Compound, System, Method, Remark, Result
Pd_6 cluster on hydroxylated α-Al₂O₃(0001) with 15.3 bridging OH groups per nm², "lowest form found, unreacted with the surface", PBEsol, "the same calculation in r2SCAN+rVV10 missed its lab check; may include a change of the surface itself; a cluster changed between flat and heaped in this method; the flat form may be barely stable, or a saddle; the flat form isn't level", "−E_form per atom of the adsorbed cluster, relative to isolated adatoms (positive = stable) 1.26 eV; single-atom removal energy, referenced to an isolated adatom on the surface 1.70 eV; formation energy per metal atom (reference: bulk metal) 1.86 eV; binding energy per atom relative to free atoms (positive = bound) 2.59 eV; dissociation energy into adsorbed 4-atom and 2-atom clusters 2.94 eV; dissociation energy into adsorbed 3-atom and 3-atom clusters 3.37 eV"
4-atom Ag cluster on the TiN(111) surface terminated with a monolayer of NH substituting for the next N layer, "lowest form found, unreacted with the surface", r²SCAN+rVV10, "this method missed its lab check; a larger cell may hold a lower, longer shape; an idealized termination", "−E_form per atom of the adsorbed cluster, relative to isolated adatoms (positive = stable) 0.98 eV; single-atom removal energy, referenced to an isolated adatom on the surface 1.31 eV; formation energy per metal atom (reference: bulk metal) 1.52 eV; binding energy per atom relative to free atoms (positive = bound) 1.65 eV; dissociation energy into adsorbed 2-atom and 2-atom clusters 1.07 eV"
3-atom Cu cluster on the Ru(0001) surface, "lowest form found, unreacted with the surface", PBEsol, the same calculation in r2SCAN+rVV10 missed its lab check, "−E_form per atom of the adsorbed cluster, relative to isolated adatoms (positive = stable) 0.21 eV; single-atom removal energy, referenced to an isolated adatom on the surface 0.42 eV; formation energy per metal atom (reference: bulk metal) 0.25 eV; binding energy per atom relative to free atoms (positive = bound) 3.83 eV"
Ru_4 cluster on the bare (0001) surface of θ-TaN with Ta as the outermost layer, "lowest form found, unreacted with the surface", RPBE, "the same calculation in r2SCAN+rVV10 missed its lab check; a larger cell may hold a lower, longer shape", "−E_form per atom of the adsorbed cluster, relative to isolated adatoms (positive = stable) -0.36 eV; single-atom removal energy, referenced to an isolated adatom on the surface -0.51 eV; formation energy per metal atom (reference: bulk metal) -0.19 eV; binding energy per atom relative to free atoms (positive = bound) 6.17 eV; dissociation energy into adsorbed 2-atom and 2-atom clusters -0.51 eV"